We ran DFT-HSE06 on CoMnLa2Si6 [Amm2, orthorhombic] (-2.25% (001) biaxial strain) and found that its DOS within ~0.2 eV of EF is 0.272 states/eV per atom, its E_strain is 12.73 meV per atom and its average in-plane stress (tensile positive) is -5.492 GPa.